Formula & Case & Theory & Remark & Result \\
\hline
surface of amorphous HfO2, initially clean, with HBr adsorbed at an areal density of 5.0 nm⁻² & periodic surface cell, 1.20 nm² in area & r2SCAN+rVV10 & a rebuilt layer, which a real surface needn't reach; from a provisional projection; one patch of a glass that a learned potential made & mean ICOHP of the intact back bonds to O before the modification (surface Hf bonded to 1 Br of the added atoms) -5.26 eV; mean ICOHP of the intact back bonds to O after the modification (surface Hf bonded to 1 Br of the added atoms) -4.63 eV \\
SiO2(0001) (α-quartz, 9.7 F per nm²) after adsorbing 0.7 HF per nm² & periodic surface cell, 1.44 nm² in area & r2SCAN+rVV10 & a rebuilt layer, which a real surface needn't reach; from a provisional projection & mean ICOHP of the intact back bonds to O before the modification (surface Si bonded to 1 F of the added atoms) -9.11 eV; mean ICOHP of the intact back bonds to O after the modification (surface Si bonded to 1 F of the added atoms) -9.21 eV \\
rutile-type GeO2(110) slab with 0.9 HF per nm² adsorbed on its originally bare surface & periodic surface cell, 1.07 nm² in area & r2SCAN+rVV10 & from a provisional projection; sensitive to the slab's thickness & mean ICOHP of the intact back bonds to O before the modification (surface Ge bonded to 1 F of the added atoms) -6.25 eV; mean ICOHP of the intact back bonds to O after the modification (surface Ge bonded to 1 F of the added atoms) -5.41 eV \\
anatase TiO2(001) fluorinated with 4.7 terminal F nm⁻², plus 6.2 HF nm⁻² adsorbed & periodic surface cell, 1.28 nm² in area & r2SCAN+rVV10 & a rebuilt layer, which a real surface needn't reach; from a provisional projection & mean ICOHP of the intact back bonds to O before the modification (surface Ti bonded to 2 F of the added atoms) -4.27 eV; mean ICOHP of the intact back bonds to O after the modification (surface Ti bonded to 2 F of the added atoms) -4.35 eV \\
bare SrO-terminated tetragonal SrTiO3(001) after adsorption of 5.0 HCl per nm² & periodic surface cell, 1.21 nm² in area & r2SCAN+rVV10 & a rebuilt layer, which a real surface needn't reach; from a provisional projection & mean ICOHP of the intact back bonds to O before the modification (surface Sr bonded to 1 Cl of the added atoms) -0.63 eV; mean ICOHP of the intact back bonds to O after the modification (surface Sr bonded to 1 Cl of the added atoms) -0.60 eV \\